Computed values

diamond-cubic Ge (Fd-3m), oxygen interstitial defect paired with a phosphorus substitutional, at the measured lattice, charge +1, Cs symmetry, local vibrational mode: the 4th highest of 4, an asymmetric Ge-P-Ge stretch by r2SCAN meta-GGA → share of the mode's kinetic energy (on the defect's P) 0.80, share of the mode's kinetic energy (on a Ge 2.39 Å from the defect's P, the higher in share of 2 such) 0.08, share of the mode's kinetic energy (on a Ge 2.39 Å from the defect's P, the lower in share of 2 such) 0.08, angle of the motion from a ⟨110⟩ direction (for the defect's P) 0 degrees
amorphous Ga-Zn oxide (Ga:Zn = 1:2), O atom (bonded to 1 Ga and 3 Zn; 3.13 Å from the defect) at interstitial H (charge -1; as H on metal; nearest metals Zn at 1.6 Å, Zn at 1.7 Å, Zn at 2.9 Å, Zn at 3.1 Å and Ga at 3.2 Å) by r2SCAN meta-GGA (remark: such values missed their lab check; a learned potential made the glass; usually not the lowest form at this charge) → quadrupole coupling C_Q of ¹⁷O -2.62 MHz, field-gradient asymmetry η 0.69
diffusion of the pair of substitutional Si and a vacancy on Al sites along the coincidence interface of Al3Sc(111) with Ti-terminated TiN(111), matched at 1:4 surface cells, rotated by 0°, TiN strained by -3.4% and -3.4% by r2SCAN meta-GGA (remark: this method missed its lab check; an idealized interface) → segregation energy from the same defect in bulk Al3Sc (negative if bound) -0.29 eV
cubic O3Y2 (Ia-3), nitrogen atom occupying an oxygen lattice site paired with a calcium atom occupying an yttrium lattice site, charge -1, spin 1/2, on the Y site with 6 O at a mean 2.28 Å, about C1 symmetry, nucleus: N with 3 Y at 2.27 to 2.34 Å and 1 Ca at 2.51 Å, part of the defect and with the most spin by HSE06 hybrid DFT → isotropic ¹⁴N hyperfine coupling a 12.1 MHz, axial ¹⁴N hyperfine coupling b (A∥ = a + 2b) 36.2 MHz, quadrupole coupling eQVzz/h of ¹⁴N 6.55 MHz, field-gradient asymmetry η 0.17, net spin on the atom (in its Voronoi cell) 0.879 electrons, net s spin on the atom (in its PAW sphere) 0.015 electrons
Zn at the fcc Cu Σ7(111) twist grain boundary, most favorable segregation site, 1 solute per 1.16 nm² by r2SCAN meta-GGA → shortest Zn-Cu distance from the solute 2.36 Å, Bader charge of the Zn solute 0.24 e, Voronoi volume of the Zn solute 12.1 Å³
monoclinic HfO2 (P21/c), vanadium (V, which isn't a vacancy) on Hf's site, charge +2, spin 1/2, about C1 symmetry, nucleus: Hf with 7 O at 2.01 to 2.29 Å, 2.14 Å from the atom with the most spin by DD-PBE0 on HSE06 geometries (remark: a lower, rearranged state exists) → net spin on the atom (in its Voronoi cell) -0.011 electrons
tetragonal polymorph of HfO2 (P42/nmc) with 3.12% of its cation sites taken by Ca and 3.12% by Mo, zero pressure, one Hf30CaMoO64 SQS by HSE06 hybrid DFT (remark: not checked against measurements; the tetragonal cell is distorted, and is tetragonal only on average) → shortest edge of the pseudocubic cell 5.078 Å, middle edge of the pseudocubic cell 5.080 Å, longest edge of the pseudocubic cell 5.205 Å
α-cristobalite SiO2(101) with 4.9 Q3 silanols (single Si-OH) per nm², reaction O-Y(C5H5)2* + O3 → O-Y(C5H5)(C5H5O3)* (oxidant's insertion; following O-H* + YCp3 → O-Y(C5H5)2* + CpH; the grafted Y is bonded to one O and one OH of the surface), 1.63 nm² surface cell by rev-vdW-DF2//r²SCAN+rVV10 (remark: not checked against measurements) → adsorption energy before reaction (negative if bound) -0.61 eV, reaction energy (from the separated reactants to the product) -0.96 eV
wet-etch step in which aqueous F⁻ breaks the W-O bond of the WO3 cluster model WO2(OH)-OWO2OH, explicit solvation by 3 further H2O, 1 mol dm⁻³ etchant, mechanism in which the metal first coordinates the new ligand by LC-ωPBE-D3(BJ)/SMD//B3LYP-D4 (remark: this method missed its lab check; the change with temperature is unreliable; rough, as its top isn't a saddle; the metal has fewer neighbors than in many solids, so may react far more easily than its film; the metal may hold too few waters; ωB97M-V's barriers on metals are below measured ones; forms with a further bridge, which can be much lower, were left out) → log10 of the Eyring rate per bond in s⁻¹ (80 °C, 1 mol/L of etchant) 7.9
excess Hf atom in non-crystalline Ru72B28, geometry-optimized from the largest cavities, site average by r2SCAN meta-GGA (remark: a learned potential made the glass) → Bader charge of Hf (at rest) 1.74 e, Bader volume of Hf (at rest) 11.8 Å³, magnetic moment of Hf (at rest) 0 μB, distance from Hf to its nearest atom (at rest) 2.50 Å
(Be, Ti)-codoped AlN in the rocksalt structure (16.7% and 16.7% of cation sites, respectively), zero pressure, one Al32Be8Ti8N48 SQS by r²SCAN+rVV10 → mean Bader charge of Al 2.54 e, mean Bader charge of Ti 2.10 e, mean Bader charge of Be 1.75 e, mean Bader charge of N -2.34 e
rutile TiO2 (P42/mnm), Ag on Ti's site, charge 0, spin 1/2, about D2h symmetry, nucleus: O with 3 Ti at 1.95 to 1.97 Å, 4.54 Å from the atom with the most spin, mean of 2 alike by PBEsol on HSE06 geometries (remark: this charge is never the stable one) → isotropic ¹⁷O hyperfine coupling a -5.62 MHz, axial ¹⁷O hyperfine coupling b (A∥ = a + 2b) -1.99 MHz, quadrupole coupling eQVzz/h of ¹⁷O 0.96 MHz, net spin on the atom (in its Voronoi cell) 0.014 electrons
(110) face of GaAs with no preadsorbed species, etch step *Ga + *AsH2 + HCl(g) → *Ga-Cl + AsH3(g) (HCl turning AsH2 into AsH3; once the site has reacted with 2 HCl), 1.35 nm² surface cell by r²SCAN+rVV10 (remark: not checked against measurements) → adsorption energy before reaction (negative if bound) -0.53 eV, reaction energy (from the separated reactants to the separated products) 0.66 eV, reaction energy (from the separated reactants to the separated products, at the best site found) -0.56 eV, reaction energy (from the separated reactants to the adsorbed products, before desorption) -0.20 eV
AlH3(N(CH3)3) adsorbed on Al/Ni-terminated NiAl(110) precovered with 2.4 dmap per nm², 1.64 nm² cell, dmap: 1-dimethylamino-2-propoxide by rev-vdW-DF2 (remark: this method missed its lab check on clean surfaces; the layer has a lower arrangement that the search missed; the clean surface's cell may differ in width) → change in adsorption energy from the clean surface (positive if weaker) 0.21 eV
GaAl7N8 (Cm), Sr on Ga's site, an ordered alloy by r²SCAN with HSE06 band edges + a polaron self-interaction correction (remark: this method missed its lab check on levels) → zero phonon line (electron capture at charge 0) 3.50 eV, relaxation energy (electron capture at charge 0) 0.74 eV, mean phonon energy (electron capture at charge 0) 72 meV, lower bound on the Huang Rhys factor (electron capture at charge 0) 10.3, classical barrier to nonradiative capture (electron capture at charge 0) 2.56 eV, emission width at 300 K (electron capture at charge 0) 0.58 eV
H interstitial in amorphous In-Ga-Zn-O (In:Ga:Zn = 2:1:2), mean over 5 sites with 1×In + 1×Zn around each by HSE06 hybrid DFT (remark: a learned potential made the glass; not checked against measurements; in r2SCAN it would probably ionise first at some sites) → lowest single-hop barrier (charge -1, H moves among the metals) 0.68 eV
amorphous In-Ga oxide (In:Ga = 2:1), nearest metal to an H on metal at interstitial H (charge -1) by HSE06 ΔSCF on r²SCAN geometries (remark: not checked against measurements; a learned potential made the glass; without the cell's charged background, about 0.2 eV higher per unit of positive charge; some sites include a lasting rearrangement of the glass; most sites probably have a lower form) → core-level In 3d binding-energy shift (relative to its element's mean in the defect-free film, mean over 21 sites where that is In) -0.17 eV, core-level In 3d binding-energy shift (relative to its element's mean in the defect-free film, lowest of 21 sites where that is In) -0.72 eV, core-level In 3d binding-energy shift (relative to its element's mean in the defect-free film, highest of 21 sites where that is In) 0.51 eV, core-level In 3d binding-energy shift (relative to its element's mean in the defect-free film, mean over the 4 sites where it's bonded to 4 O and 1 H) -0.07 eV, core-level In 3d binding-energy shift (relative to its element's mean in the defect-free film, mean over the 14 sites where it's bonded to 5 O and 1 H) -0.23 eV, core-level In 3d binding-energy shift (relative to its element's mean in the defect-free film, mean over the 3 sites where it's bonded to 6 O and 1 H) -0.01 eV
amorphous indium-gallium oxide (1:2 In:Ga), Ga atom (bonded to 4 O; 3.23 Å from the defect) at interstitial H (charge -1; as a hydroxyl; nearest metals Ga at 2.4 Å, Ga at 2.5 Å, Ga at 2.8 Å, In at 2.9 Å and In at 3.2 Å) by HSE06 on r²SCAN geometries (remark: such values missed their lab check; a learned potential made the glass; metals trap two of the electrons, and in HSE06 such forms are almost never as stable as charge +1; includes a lasting rearrangement of the glass) → quadrupole coupling C_Q of ⁷¹Ga -14.4 MHz
a-InGaZnO (In:Ga:Zn = 1:1:2), O atom (neighbours Zn at 1.95 Å (which has 4 O), In at 2.12 Å (6 O), In at 2.14 Å (5 O), In at 2.29 Å (6 O)), undefected host, quenched structure no. 7, broadening width 1 eV, energies corrected to reproduce the experimental peak in ZnO by r²SCAN with half a core hole (remark: such values missed their lab check; a learned potential made the glass) → onset of the O K-edge absorption (where the cross-section reaches 0.25 Mb) 531.29 eV, centroid of the O K-edge absorption (over 528 to 548 eV) 538.72 eV, peak energy of the O K-edge absorption (1st of 4 peaks) 533.0 eV, peak energy of the O K-edge absorption (2nd of 4 peaks) 537.2 eV, peak energy of the O K-edge absorption (3rd of 4 peaks) 538.9 eV, peak energy of the O K-edge absorption (4th of 4 peaks) 540.4 eV
reaction H2* → 2 H* on Al/Cu-terminated η2-CuAl(001) (axes b < c < a) by rev-vdW-DF2 → H-H distance in the transition state (breaking bond) 0.97 Å, magnitude of the transition state's imaginary frequency (rigid slab) 569 cm-1, net Bader charge on the adsorbate in the transition state -0.63 e, zero-point correction to the forward barrier -0.06 eV
SiH4 adsorbed on Ni/Si-terminated NiSi(111) precovered with 1.7 CH2CHCH2 per nm², 1.16 nm² cell by RPBE//rev-vdW-DF2 (remark: the same calculation in rev-vdW-DF2 missed its lab check on clean surfaces; it may split as it lands; it binds differently on the clean surface) → change in adsorption energy from the clean surface (positive if weaker) 0.16 eV
clean (10-10)-oriented GaN surface, C atom (bonded to H and 2 C; C-C 1.38 to 1.43 Å) of intact adsorbed Pt(MeCp)Me3, coverage 1.01 × 10¹⁴ cm⁻² by PBEsol ΔSCF on r²SCAN+rVV10 geometries (remark: not checked against measurements; partly dissociated, with a bond stretched by over 18%; at best metastable, as a reacted form is lower) → core-level C 1s binding-energy shift (relative to C bonded to H, 2 C and Pt in gaseous Pt(MeCp)Me3, 1.41, 1.43 and 2.33 Å from its heavy neighbours) -1.12 eV
rutile TiO2 with 1 Sc for Ti and 1 P for Ti in 16 formula units, lowest arrangement found, stress-free, space group Cm, the ideal rutile cell's axes a ≤ b, single domain at 0 K and fixed strain by GGA-PBEsol (remark: the same calculation in r2SCAN+rVV10 missed its lab check; functionals disagree on whether it's polar; the cell is polar, so this may be a frozen ferroelectric's response; undoped rutile TiO2 comes out much too soft) → lowest principal static permittivity 163, middle principal static permittivity 191, highest principal static permittivity 379
gaseous Y(EtCp)2, name: bis(ethylcyclopentadienyl)yttrium by binary-encounter-Bethe (BEB) theory on G0W0 levels//ωB97X-D3(BJ) (remark: not checked against measurements) → electron-impact ionization rate coefficient (Maxwellian electrons, kT = 2 eV) 5.7e-15 m³/s, electron-impact ionization rate coefficient (Maxwellian electrons, kT = 3 eV) 2.2e-14 m³/s, electron-impact ionization rate coefficient (Maxwellian electrons, kT = 5 eV) 8.9e-14 m³/s, electron-impact ionization rate coefficient (Maxwellian electrons, kT = 10 eV) 3.5e-13 m³/s
CH3 adsorbed on Ru(0001) already carrying 11.8 O adatoms per square nanometre, surface cell area 1.02 nm² by r²SCAN+rVV10//rev-vdW-DF2 (remark: the same calculation in rev-vdW-DF2 missed its lab check on clean surfaces) → adsorption energy (negative if bound) -1.52 eV, change in adsorption energy from the clean surface (positive if weaker) 0.94 eV
hydrogen-passivated Si(111) surface with one H per outermost Si atom, C atom (in C5H3F6O2; bonded to 3 F and C; one of 2 alike) of reacted hexafluoroacetylacetone (enol) (turned into C5H3F6O2 (with H from the slab, on Si)), coverage 0.87 × 10¹⁴ cm⁻² by r²SCAN ΔSCF on r²SCAN+rVV10 geometries (remark: not checked against measurements; other products may be lower) → initial-state part of the C 1s shift (relative to C bonded to 3 F and C in gaseous Hhfac, a mean over 2 such atoms) -0.84 eV
unfunctionalized MgO(100), ordered monolayer of the phosphonic acid C8H19O3P (R-PO(OH)2 → RPO3H* + H*, R = octyl, H* on a surface anion) by r²SCAN+rVV10 on rev-vdW-DF2 geometries (remark: this kind of calculation missed its lab check; at one density or more, protons moved, so the layer isn't quite the equation's product; at one density or more, the molecules pull a cation off the surface, and may etch it) → packing density with the lowest energy per molecule (out of 3.25, 3.79 and 4.55) 4.55 molecules/nm²
gas-phase abstraction pathway from WF6 + GeH3 to WF5 + GeH3F by ωB97X-D3(BJ) → W-F distance (reacting bond in the first reactant) 1.84 Å, W-F Mayer bond order (reacting bond in the first reactant) 1.09, Hirshfeld charge on the W in the first reactant 0.99 e
H3PO4-induced splitting of Ti(OH)2F-OTi(OH)3 (TiO2 model cluster) at its Ti–O bond under aqueous conditions, explicit solvation by 3 further H2O, 1 mol dm⁻³ etchant, mechanism in which the metal first coordinates the new ligand by PBE0-D3(BJ)/SMD//B3LYP-D4 (remark: this method missed its lab check; includes the metal's uptake of water; the metal may hold too few waters; forms with a further bridge, which can be much lower, were left out) → Gibbs energy of the reactant complex relative to the separated reactants (25 °C) -21.8 kJ/mol, Gibbs energy of the first transition state relative to the separated reactants (Ti-O forms, 25 °C) 1.0 kJ/mol, Gibbs energy of the first intermediate relative to the separated reactants (with the bond whole and a new group other than water on the metal, 25 °C) -38.3 kJ/mol, Gibbs energy of the second transition state relative to the separated reactants (2 H transfers, 25 °C) -4.4 kJ/mol, Gibbs energy of the second intermediate relative to the separated reactants (with the bond whole and a new group other than water on the metal, 25 °C) -26.6 kJ/mol, Gibbs energy of the product complex relative to the separated reactants (25 °C) -3.9 kJ/mol
tetragonal O3SrTi, silver atom occupying a titanium lattice site, charge -1, spin 1, about C1 symmetry, nucleus: Ti with 6 O at 1.88 to 2.05 Å, 3.93 Å from the atom with the most spin, mean of 2 alike by PBEsol on HSE06 geometries (remark: some of the distortion may be the host's own) → net spin on the atom (in its Voronoi cell) 0.023 electrons
entrance-channel complex of the gas-phase Nb(NH2)F4 + NH3 → Nb(NH2)2F3 + HF protolysis, singlet spin state by ωB97X-D3(BJ) → H-F distance (bond that the reaction forms) 2.54 Å, H-F Mayer bond order (bond that the reaction forms) 0.00
transition state of the gas-phase ligand exchange TiCpCl3 + SiH3N(CH3)2 → Ti(N(CH3)2)CpCl2 + SiH3Cl, along the singlet reaction coordinate by ωB97X-D3(BJ) → Si-Cl distance (forming bond) 2.11 Å, Si-Cl Mayer bond order (forming bond) 0.93